Computed values

Within r2SCAN meta-GGA, orthorhombic ZnGe2P in Pmm2 is found to have an intensity reflection coefficient at 450 nm of 35 %, an intensity reflection coefficient at 550 nm of 34 %, an intensity reflection coefficient at 633 nm of 33 % and an intensity reflection coefficient at 650 nm of 32 %. Within r2SCAN meta-GGA, trigonal Hf3TaV8 in P3m1 is found to have a PDOS(EF) of hafnium 5d orbitals per eV per atom of Hf of 1.09, a PDOS(EF) of tantalum 5d orbitals per eV per atom of Ta of 0.73 and a PDOS(EF) of vanadium 3d orbitals per eV per atom of V of 1.10. rhombohedral Fe3ZnC in R-3m was studied in r2SCAN meta-GGA, where its volume equals 11.3 A^3/atom. Ba3Cu9Zn2 in Immm was studied in r2SCAN meta-GGA, where its shortest Cu–Zn bond length equals 2.48 Å, its Cu–Cu nearest-neighbor distance equals 2.50 Å and its shortest Ba–Cu bond length equals 2.99 Å. Within HSE06 hybrid DFT, monoclinic Sc4NBrCl4 in C2/m is found to have a calculated band-gap energy of 0.00 eV. FrAcS2 in R-3m was studied in r²SCAN+rVV10, where its Pugh's ductility index (B/G) equals 1.90, its longitudinal sound velocity equals 3.30 km s⁻¹, its transverse sound velocity equals 1.84 km s⁻¹, its Debye sound velocity vD equals 2.04 km s⁻¹, its Debye temperature (ΘD) equals 185 K and its minimal lattice thermal conductivity (k_min) equals 0.36 W/(m K). La2RhPdP2O2 in P-4m2 was studied in r2SCAN meta-GGA, where its volume equals 17.8 A^3/atom. Within r2SCAN meta-GGA, orthorhombic CoNi14Rh in Amm2 is found to have a formation energy from the elements of 0.02 eV/atom. Within HSE06 hybrid DFT, rhombohedral Ca2PdSi in R3m is found to have a calculated band-gap energy of 0.00 eV. Within r2SCAN meta-GGA, tetragonal Mg2Cu6P5 in I4/mmm is found to have a mean Bader effective charge QB of Mg of 1.68 e, a mean Bader effective charge QB of Cu of 0.21 e and a mean Bader effective charge QB of P of -0.92 e. orthorhombic Rb3TaS4 in Pnma was studied in r²SCAN+rVV10, where its VB1–VB2 splitting equals 0.00 eV. CaZn3(CO3)4 in R32 was studied in r2SCAN meta-GGA, where its calcium electric field gradient (Vzz) equals -1.94 ×10²¹ V/m², its quadrupole asymmetry parameter for calcium equals 0.00, its magnitude of e²qQ/h at the Ca site equals 1.91 MHz, its maximum calcium nuclear quadrupole resonance (NQR) frequency equals 0.410 MHz, its zinc electric field gradient (Vzz) equals -1.02 ×10²¹ V/m² and its quadrupole asymmetry parameter for zinc equals 0.36.